According to HSE12, Co3SiAl2 in P4/mmm has a net magnetic moment μ of 0.4 μB per atom.
At the r2SCAN level, Tl3VSe4 in I-43m shows a minimum optical phonon frequency ω_min at the Γ point (imaginary modes negative) of 31.16 cm-1, a mean clamped-ion dielectric constant of 8.125, a static refractive index n(0) averaged over directions of 2.850 and a signed birefringence (n_ε − n_ω) of 0.000.
According to PBEsol, ordered Mg0.75Hg0.25O in P-43m has an elastic stiffness c44 of 52.53 GPa, a ν_H of 0.365, an aggregate compressional wave velocity V_P of 5.421 km s⁻¹, a transverse sound velocity v_t of the polycrystalline aggregate of 2.498 km s⁻¹ and a Debye characteristic temperature from elastic data of 355.1 K.
According to LDA, Na2Al2Po3Te in Fmm2 has an average volume per atom of 29 A^3/atom.